1. Zr2NO (R-3m): PBEsol electronic density of states near the Fermi level (within about 0.2 eV) 0.391 states/eV per atom, avg. Fermi velocity vF 7.248 10⁵ m/s
2. intermetallic PdAg2Cu3Sn2 (Pm), -2.4% uniaxial strain along [100]: TPSS electronic density of states near the Fermi level (within about 0.2 eV) 0.322 states/eV per atom
3. intermetallic AuHgSn8 (C222), +0.8% uniaxial strain along [100]: vdW-DF2 (remark: doubtful) electronic density of states near the Fermi level (within about 0.2 eV) 0.501 states/eV per atom
4. fluorite-type CoSi2 (Fm-3m), +3% uniaxial strain along [111]: PBE electronic density of states near the Fermi level (within about 0.2 eV) 0.364 states/eV per atom, avg. Fermi velocity vF 7.045 10⁵ m/s, strain energy per atom 7.030 meV per atom, longitudinal stress in uniaxial tension (+) or compression (−) 5.825 GPa
5. BaSrMo2O6 (P4/mmm), +2% biaxial strain in the (110) plane: r²SCAN electronic density of states near the Fermi level (within about 0.2 eV) 0.366 states/eV per atom
6. tin bismuth bromide SnBiBr (P3m1): LDA electronic density of states near the Fermi level (within about 0.2 eV) 0.438 states/eV per atom, avg. Fermi velocity vF 7.772 10⁵ m/s
7. platinum germanide PtGe2 (I4/mmm): PBE electronic density of states near the Fermi level (within about 0.2 eV) 0.566 states/eV per atom, avg. Fermi velocity vF 6.043 10⁵ m/s, E − E(Pnnm) 353.2 meV per atom
8. alpha-SnO (P4/nmm), -0.75% biaxial strain in the (001) plane: PBE+D3(BJ) electronic density of states near the Fermi level (within about 0.2 eV) 0.044 states/eV per atom, strain energy per atom 1.081 meV per atom, average in-plane normal stress (+ tensile, − compressive) -1.294 GPa
9. SnCuO2, sheet, +1.6% uniaxial strain along a shortest lattice vector: PBE (remark: doubtful) electronic density of states near the Fermi level (within about 0.2 eV) 0.236 states/eV per atom
10. Cd2PtZn (P4/mmm): r²SCAN electronic density of states near the Fermi level (within about 0.2 eV) 0.346 states/eV per atom, avg. Fermi velocity vF 9.513 10⁵ m/s
11. zirconium telluride ZrTe2, 2D sheet, +0.5% uniaxial strain along a shortest lattice vector: PBE electronic density of states near the Fermi level (within about 0.2 eV) 0.295 states/eV per atom, strain energy per atom 0.028 meV per atom, uniaxial membrane stress (negative in compression) 0.159 N/m
12. titanium niobium nitride Ti2NbN3 (P-3m1): optB88-vdW electronic density of states near the Fermi level (within about 0.2 eV) 0.457 states/eV per atom
13. Zr4C3N (R-3m), -1.5% biaxial strain in the (0001) plane: WC electronic density of states near the Fermi level (within about 0.2 eV) 0.181 states/eV per atom
14. tantalum molybdenum telluride TaMoTe4 (P-6m2): r²SCAN+rVV10 electronic density of states near the Fermi level (within about 0.2 eV) 0.499 states/eV per atom
15. BaCuRuAs2 (I-4m2), +1.5% biaxial strain in the (001) plane: LAK electronic density of states near the Fermi level (within about 0.2 eV) 0.657 states/eV per atom
16. silver antimonide Ag3Sb (Pmm2), +1% biaxial strain in the (001) plane, other dimensions held: PBEsol electronic density of states near the Fermi level (within about 0.2 eV) 0.279 states/eV per atom, average in-plane normal stress (+ tensile, − compressive) 2.025 GPa
17. PbAg2GeO4 (P-3m1), at 4 GPa: revPBE electronic density of states near the Fermi level (within about 0.2 eV) 0.352 states/eV per atom
18. Cu2Sb (P4/nmm), +1.5% biaxial strain in the (001) plane, other dimensions held: r²SCAN electronic density of states near the Fermi level (within about 0.2 eV) 0.287 states/eV per atom, strain energy per atom 4.698 meV per atom, average in-plane normal stress (+ tensile, − compressive) 2.945 GPa
19. strontium palladium mercury oxide Sr2PdHgO4 (P4/mmm): PBE (remark: doubtful) electronic density of states near the Fermi level (within about 0.2 eV) 0.217 states/eV per atom
20. In3SbBi2 (P3m1): WC (remark: doubtful) electronic density of states near the Fermi level (within about 0.2 eV) 0.064 states/eV per atom
21. austenite (Fe): PBEsol (remark: not the ground state) electronic density of states near the Fermi level (within about 0.2 eV) 1.591 states/eV per atom, avg. Fermi velocity vF 3.693 10⁵ m/s, electron spin polarization in an energy window around EF 5.28 %, maximum site-projected spin moment 0.919 μB; vs expt.: ordered moment 0.7 μB (γ, for Fe, neutron diffraction)
22. zinc-blende FeN (F-43m), -1.2% biaxial strain in the (001) plane: r²SCAN electronic density of states near the Fermi level (within about 0.2 eV) 0.551 states/eV per atom, avg. Fermi velocity vF 4.050 10⁵ m/s, strain energy per atom 2.575 meV per atom, average in-plane normal stress (+ tensile, − compressive) -3.469 GPa
23. L12 Pd3Fe, +0.8% biaxial strain in the (110) plane: PBE electronic density of states near the Fermi level (within about 0.2 eV) 0.849 states/eV per atom, avg. Fermi velocity vF 3.075 10⁵ m/s, electron spin polarization in an energy window around EF -46.79 %, maximum site-projected spin moment 3.312 μB, strain energy per atom 2.093 meV per atom, average in-plane normal stress (+ tensile, − compressive) 2.322 GPa; vs expt.: unstrained Pd3Fe (Pm-3m): ordered moment 3 μB (for Fe, atomically ordered, neutron diffraction)
24. intermetallic Au3Ag2 (P4/mmm), on the lattice of Li3Ag2: PBE electronic density of states near the Fermi level (within about 0.2 eV) 0.247 states/eV per atom
25. intermetallic Ag7In3 (P3m1), -1.6% uniaxial strain along [0001]: PBE electronic density of states near the Fermi level (within about 0.2 eV) 0.354 states/eV per atom
26. ZrTiSi2 (Pmm2): PBE electronic density of states near the Fermi level (within about 0.2 eV) 0.531 states/eV per atom, avg. Fermi velocity vF 4.241 10⁵ m/s
27. WTaIrPt (Pmm2), at 8 GPa: LAK electronic density of states near the Fermi level (within about 0.2 eV) 0.597 states/eV per atom, avg. Fermi velocity vF 4.488 10⁵ m/s
28. La (Im-3m), at 1 GPa: PBE electronic density of states near the Fermi level (within about 0.2 eV) 2.698 states/eV per atom, avg. Fermi velocity vF 3.158 10⁵ m/s
29. titanium niobium molybdenum nitride Ti2Nb2MoN5 (Cm), +3.6% biaxial strain in the (001) plane, other dimensions held: PBEsol electronic density of states near the Fermi level (within about 0.2 eV) 0.494 states/eV per atom, strain energy per atom 55.19 meV per atom, average in-plane normal stress (+ tensile, − compressive) 22.73 GPa
30. ruthenium cobalt platinum silicide RuCoPtSi6 (I4mm): PBEsol electronic density of states near the Fermi level (within about 0.2 eV) 0.398 states/eV per atom
31. InBNAs (R3m): PBE electronic density of states near the Fermi level (within about 0.2 eV) 0.043 states/eV per atom
32. RuIrSi4 (R-3m): r²SCAN+rVV10 electronic density of states near the Fermi level (within about 0.2 eV) 0.515 states/eV per atom